formula & space group & method & remark & energy of mixing ΔE_mix (reference states: YSc₂InN₄ and YSc₂AlN₄, both in space group C2/m) [meV per atom] \\
\hline
Y2Sc4AlInN8 & P-1 & PW91 & doubtful: it includes the strain energy of another functional's geometry & 9.007 \\